Computed values

## gaseous AlCpCl, name: chloro(cyclopentadienyl)aluminium
ωB97M-V//ωB97X-D3(BJ) results
remark: not checked against measurements
vertical ionisation energy (VIE): 7.02 eV
adiabatic ionization potential: 5.78 eV
EA_v: 0.94 eV
adiabatic electron affinity including structural rearrangement of the anion: 1.93 eV
VDE of the anion after isomerisation: 3.12 eV

## decomposition of surface-bound CH2CHCHCH2 to surface-bound CH2CHCHCH and hydrogen adatom on Ru(10-15)
rev-vdW-DF2 results
remark: this method missed its lab check
energy barrier for the surface reaction from the adsorbed initial state: 0.91 eV
Ea,app (from the gas-phase reactant): -2.26 eV

## an N dangling bond (backed by three Ga) near the interface of Al2O3 on GaN(0001), 1.1 Å into the GaN from interface 2, the N face, (000-1), of GaN against Al2O3, total charge +1, reaction: among the atoms of N-H + H on an anion, a step that breaks N-H, Al-O, Al-O, Al-O and O-H and forms N-H, Al-O, O-Al, Al-O and O-H
HISS results
remark: one path at one site in one model; not checked against measurements
reaction energy ΔEr (EFS − EIS): -0.27 eV

## Ca and Sn co-doped wurtzite GaN (8.33% and 8.33% of cation sites, respectively), stress-free, one quasi-random Ga40Ca4Sn4N48 cell, single domain
PBEsol results
remark: not checked against measurements
elastic constant C11: 290 GPa
elastic constant C12: 119 GPa
elastic constant C13: 97 GPa
elastic constant C33: 300 GPa
elastic constant C44: 76 GPa

## gas-phase dissociative electron attachment e⁻ + YCl2(SMe) → YCl2⁻ + SMe
CCSD(T)//ωB97X-D3(BJ) results
remark: not checked against measurements
0 K thermochemical limit for the reaction: 2.13 eV

## gaseous Si(allyl)Cl3, name: (allyl)trichlorosilane
PBE0-D3(BJ)//ωB97X-D3(BJ) results
remark: not checked against measurements
vertical ionisation energy (VIE): 9.59 eV
adiabatic ionization potential: 9.04 eV
electron affinity E(optimized neutral) − E(optimized anion): 0.48 eV
anion vertical electron detachment energy (VEDE): 2.65 eV

## LuCuSi (P63/mmc, hexagonal), r2SCAN structure
LAK + Boltzmann transport with a constant mean free path results
remark: not checked against measurements
three-axis average of the transverse orbital MR at a field-mean free path product of 100 T nm: 1.8 %
three-axis average of the transverse orbital MR at a field-mean free path product of 1000 T nm: 66 %
orbital contribution to the longitudinal magnetoresistance at Bλ = 100 T nm, averaged over x, y and z: 0.35 %
orbital contribution to the longitudinal magnetoresistance at Bλ = 1000 T nm, averaged over x, y and z: 7.5 %

## gas-phase S⁺ formation via e⁻ + CoS → Co + S⁺ + 2e⁻
ωB97M-V//ωB97X-D3(BJ) results
remark: not checked against measurements; the double hybrid and the other functionals disagree
0 K thermochemical limit for the reaction: 14.02 eV